| crystal | symmetry | theory | remark | energy of mixing from ZrTiO4 and HfTiO4 in the P21/m structure [meV/atom] |
|---|---|---|---|---|
| monoclinic HfZrTi₂O₈ | Pm | PBE+U | doubtful: it includes the strain energy of another functional's geometry | 0.277 |